Simulation summary

formula  case  method  remark  E_ad (negative = bound) [eV]
O3 adsorbed on Rh(211) precovered with 1.7 hfac per nm²  1.78 nm² cell, hfac: hexafluoroacetylacetonate  r²SCAN+rVV10//rev-vdW-DF2  the same calculation in rev-vdW-DF2 missed its lab check on clean surfaces; it may split as it lands; the layer has a lower arrangement that the search missed; the search may have missed a lower arrangement of the layer; the slab's lower magnetic state isn't used  -3.28